Calculated properties

Formula, Symmetry, System, Method, Result
barium diselenide, No. 15, -, HSE06, calculated E_gap 1.64 eV
CsTaTe3, No. 194, -, r2SCAN+rVV10, bulk modulus B0 22 GPa
CdP2O6N2H6(10-1) slab, No. 4, -, r2SCAN+D4, ionization potential (IP) 6.96 eV
Zr3Si21N32, P-6, -, r2SCAN, rigidity modulus 119 GPa; Young's modulus (Y) 300 GPa
CoPt2Sn3, P63/mmc, (11-20) surface, r2SCAN, work function 4.64 eV
ReOsB3, No. 58, -, r2SCAN, theoretical density 14.18 g/cm^3; E_hull (compound itself excluded from the hull) 11 meV/atom; cohesive energy 7.22 eV atom⁻¹; total DOS at the Fermi energy 0.20 per eV per atom
Zr6ZnSb, No. 225, -, r2SCAN+rVV10, V/N 21.0 Å³ per atom
Li2Ca2MgSiN4, No. 12, -, r2SCAN, ΔHf -1.06 eV atom⁻¹